Simulation summary

When an isolated Co adatom at a close-packed step edge of Ir(100) is calculated with r2SCAN+rVV10 (remark: this method missed its lab check on metal adatoms), the adsorption energy at the base of the step, with respect to an isolated atom (negative means binding) is -5.344 eV.
When a C atom (bonded to 3 H and C) of intact adsorbed Pt(MeCp)Me3 on p(2×2) asymmetric-dimer reconstruction of clean Ge(100) (surface coverage 0.78 nm⁻²) is calculated with r2SCAN+rVV10 (remark: partly dissociated, with a bond stretched by over 18%; at best metastable, as a reacted form is lower), the shortest C–H bond is 1.09 angstrom, the longest C–H bond length is 1.10 angstrom, the interatomic distance between bonded C atoms is 1.49 angstrom and the z coordinate relative to the highest non-hydrogen atom of the slab without adsorbate is 2.6 angstrom.
We ran LAK on r2SCAN geometries on an O atom (bonded to 1 In and 3 Ga; 2.52 Å from the defect) at an O vacancy (charge 0; the missing O was bonded to 1 In and 2 Ga; nearest metals In at 1.4 Å, Ga at 1.8 Å, Ga at 2.3 Å, In at 3.5 Å and In at 3.5 Å) in In-Ga-Zn oxide (amorphous, 3:1:1 metal atomic ratio) (remark: such values missed their lab check; a learned potential made the glass; it may ionize in a larger cell; the sign means little, as η is near 1) and found that its ¹⁷O C_Q is 2.32 MHz.
We ran PBEsol on r2SCAN geometries on Be migration by the vacancy mechanism in HfB2 (P6/mmm) (on Hf's site, paired with a vacancy of Hf) (remark: not checked against measurements; activation energies built on it missed their lab check) and found that its activation energy for migration within the (001) plane is 4.89 eV and its highest transition-state energy among the impurity hops, referenced to the ground-state impurity–vacancy complex is 4.89 eV.
We ran r2SCAN-D4/SMD//B3LYP-D4 on aqueous-phase scission of the molybdenum–oxygen bond in MoO2(OH)-OMoO2OH (a molecular model for MoO3) by HBr (explicit solvation by 3 extra waters, 1 molar etchant in preassociated form, bond from metal to entering group formed first) (remark: this method missed its lab check; the vibrations don't confirm a saddle; the metal has fewer neighbors than in many solids, so may react far more easily than its film; the metal may hold too few waters; ωB97M-V's barriers on metals are below measured ones; forms with a further bridge, which can be much lower, were left out) and found that its free energy of activation ΔG_act (25 °C, max. rise from reactants or any prior minimum) is 48.3 kJ/mol and its common logarithm of the transition-state theory (TST) rate per bond per second with 1 molar pre-associated etchant at 25 °C is 4.3.
We ran PBEsol ΔSCF on r2SCAN+rVV10 geometries on a Cl atom (bonded to Ga, and to Rh of the surface; one of 2 alike) of intact adsorbed GaCl3 on adsorbate-free Rh(111) (surface coverage 1.01 nm⁻²) (remark: its lab check passed, but had no case like this; at best metastable, as a reacted form is lower) and found that its BE(Cl 2p3/2) relative to the Fermi edge with single-line experimental calibration is 198.12 eV.
When gaseous Rh(EtCp) (name: (ethylcyclopentadienyl)rhodium) is calculated with G0W0@ωB97X-D3(BJ)//ωB97X-D3(BJ) (remark: not checked against measurements), the ionization energy of occupied level 19, counted from the highest, degenerate levels grouped is 17.7 eV, the ionization energy of occupied level 20, counted from the highest, degenerate levels grouped is 20.2 eV, the ionization energy of occupied level 21, counted from the highest, degenerate levels grouped is 22.0 eV, the ionization energy of occupied level 22, counted from the highest, degenerate levels grouped is 24.5 eV and the ionization energy of occupied level 23, counted from the highest, degenerate levels grouped is 26.5 eV.
We ran rev-vdW-DF2 on SiH2I2(ads) → SiHI2(ads) + H(ads) on tetragonal WSi2(112) (Si termination, Si precoverage 14.5 nm⁻²) (slab area 1.24 × 10⁻¹⁴ cm² per cell) (remark: this method missed its lab check on clean surfaces' barriers; the surface itself rearranges; the layer rearranges into a lower form than its reference; an adsorbed state may be short-lived; the search may have missed a lower arrangement of the layer) and found that its barrier height from the adsorbed reactant to the transition state is 0.29 eV.
When a Cu atom (in CuH3N2; bonded to N, and to O of the surface) of the adsorbed product of the step O-Cu(hfac)* + N2H4 → O-Cu(NHNH2)* + Hhfac (earlier: Cu(hfac)2 binds at O-H and loses hfac as Hhfac) on silanol-terminated SiO2 (α-cristobalite, (101) face) with 4.9 single ≡Si–OH sites per nm² (surface coverage 0.61 nm⁻²) is calculated with r2SCAN ΔSCF on r2SCAN+rVV10 geometries (remark: not checked against measurements; the product may have lower forms; less sure for a transition metal in a compound), the core-level Cu 2p3/2 binding-energy shift (relative to Cu bonded to 2 O and 2 C in gaseous Cu(hfac)(vtms)) is -0.52 eV, the initial-state part of the Cu 2p3/2 shift (relative to Cu bonded to 2 O and 2 C in gaseous Cu(hfac)(vtms)) is -0.43 eV and the final-state (screening) part of the Cu 2p3/2 shift (relative to Cu bonded to 2 O and 2 C in gaseous Cu(hfac)(vtms)) is -0.09 eV.
When a Zn atom (bonded to 4 O; 2.68 Å from the defect) at interstitial H (charge +1; as a hydroxyl; nearest metals Zn at 2.2 Å, Zn at 2.4 Å, Zn at 2.6 Å, Zn at 2.7 Å and In at 2.8 Å) in amorphous In-Zn-O with In:Zn = 1:5 is calculated with LAK on r2SCAN geometries (remark: such values missed their lab check; a learned potential made the glass; the sign means little, as η is near 1), the ⁶⁷Zn quadrupole coupling constant (C_Q) is 13.1 MHz.
When diffusion of the F interstitial or interstitialcy along the Σ5 (310)[001] symmetric tilt grain boundary in rock-salt TiN is calculated with r²SCAN (remark: not checked against measurements), the segregation energy of the defect from the TiN lattice interior (negative = trapped at the boundary) is -5.39 eV.
When the gas-phase dissociation YH(NMe2)2 → Y(NMe2)2 + H is calculated with ωB97M-V//ωB97X-D3(BJ) (remark: not checked against measurements), the bond cleavage energy at 0 K is 3.16 eV.
When an O atom (bonded to 2 In and 2 Zn; 3.58 Å from the defect) at an O vacancy with one H 2.2 Å away (charge -1; as H on metal; the missing O was bonded to 1 Ga and 2 Zn; the metals nearest to the vacant site are In at 1.6 Å, In at 1.8 Å, Ga at 2.5 Å, Zn at 2.6 Å and Zn at 3.2 Å) in In-Ga-Zn oxide (amorphous, 2:1:3 metal atomic ratio) is calculated with HSE06 on r2SCAN geometries (remark: such values missed their lab check; a learned potential made the glass; the structure isn't a minimum in HSE06; metals trap two of the electrons, and in HSE06 such forms are almost never as stable as charge +1; includes a lasting rearrangement of the glass), the ¹⁷O C_Q is 1.70 MHz.
When oxygen-site fluorine adjacent to an indium vacancy in bixbyite diindium trioxide (Ia-3, cubic) (In site with 6 O ligands, mean bond length 2.19 Å, net spin moment 1 μB when the charge is -1 and 0 μB when it is -2) is calculated with HISS (remark: one charge is never the lowest (negative U); the host also self-traps holes; from an extrapolated curve; such barriers missed their lab check, and real ones can be far lower), the classical hole capture barrier at charge -2 from the configuration coordinate diagram is 0.19 eV.
We ran HSE06 on r2SCAN geometries on a Ga atom (bonded to 4 O; 3.98 Å from the defect) at an O vacancy holding two H (charge +2; as one H on metal and a hydroxyl; the missing O was bonded to 2 In and 1 Zn; nearest metals In at 1.8 Å, Zn at 2.5 Å, Zn at 2.7 Å, In at 2.8 Å and Zn at 3.2 Å) in In-Ga-Zn oxide (amorphous, 2:1:2 metal atomic ratio) (remark: such values missed their lab check; a learned potential made the glass; the structure isn't a minimum in HSE06; includes a lasting rearrangement of the glass) and found that its ⁷¹Ga QCC (C_Q) is 22.1 MHz.
When the reaction MoBr2* → MoBr* + Br* on Si-terminated tetragonal MoSi2(112) precovered with 12.1 O per nm² (1.24 nm² cell) is calculated with harmonic transition-state theory on optB88-vdW//rev-vdW-DF2 (remark: the same calculation in rev-vdW-DF2 missed its lab check on clean surfaces' barriers; the surface itself rearranges; the layer rearranges into a higher form than its reference, and a lower one may exist; the layer has a lower arrangement that the search missed; the saddle has no imaginary mode on a rigid slab; may include a further rebuilding of the surface), the log10 of the reverse rate constant in s⁻¹ at 300 °C, per site at unit coverages is 4.0.